Simulation summary

| formula | symmetry | method | remark | result |
|---|---|---|---|---|
| BeLiP | P4/nmm, no. 129 | r2SCAN | - | bulk modulus 64 GPa |
| Sn8Mn11(001) | Pnma, no. 62 | RPBE | - | adsorption energy of S by RPBE -1.77 eV |
| TiHf3N4(01-18) | R-3m, no. 166 | r2SCAN | on (01−18), nearest to Hf and N | barrier to splitting adsorbed H2O in r2SCAN 0.19 eV; energy of H2O's fragments side by side in r2SCAN -1.21 eV; transition-state energy for splitting H2O in r2SCAN -0.582 eV |
| BiPdLi | I4mm, no. 107 | r2SCAN | - | theoretical band gap 0.0 eV |